DFT results

According to ωB97X-D3(BJ), gaseous AlMe(OSiMe3)⁺ (singlet, rearranged, cation of: methyl(trimethylsiloxo)aluminium) has a shortest aluminum–carbon distance of 1.902 Å and a R_Al–O of 1.687 Å.

At the PBE0-D3(BJ) level, gaseous AlMe3(OH2) shows a min. d(Al-C) (central atom–ligand) of 1.966 Å, a maximum centre–ligand Al–C bond distance of 1.978 Å, an Al-O bond length (central atom to ligand) of 2.061 Å, an IAO charge on the central Al of 1.12 e and a QTAIM charge on the central Al of 2.35 e.

According to ωB97X-D3(BJ), gaseous AlMe2(dmp) (name: (3-dimethylaminopropyl)dimethylaluminium) has a min. Al-C distance (centre to ligand) of 1.979 Å, a longest Al–C distance from the central atom to a ligand of 1.998 Å, a R_Al–N of 2.074 Å, a min ∠C-Al-C of 115 degrees, a largest carbon–aluminum–carbon bond angle of 121 degrees and a smallest C–Al–N bond angle of 89 degrees.